DFT results

Calculations on InGaNAs in Pmc2₁, No. 26 with DFT (r2SCAN) yield a unit-cell edge length a of 3.815 Å, a lattice parameter b of 6.543 Å and a unit-cell edge length c of 5.985 Å.